DFT results

r2SCAN on HSE06 geometries predicts that the Al-W pair (AlHf–WHf) in monoclinic hafnium oxide (charge -1, spin 1, about C1 symmetry, nucleus: O with 2 Hf at 2.04 to 2.11 Å and 1 W at 2.08 Å, 2.08 Å from the atom with the most spin) has a ¹⁷O quadrupole coupling constant of -2.66 MHz and a local spin population from Voronoi analysis of 0.083 electrons.
r2SCAN on HSE06 geometries predicts that the Si-Zn pair (SiAl–ZnAl) in sapphire (alumina) (charge +1, spin 1/2, about C1 symmetry, nucleus: O with 4 Al at 1.85 to 1.99 Å, 5.92 Å from the atom with the most spin) has a ¹⁷O quadrupole coupling constant of 2.24 MHz and a local spin population from Voronoi analysis of 0.030 electrons.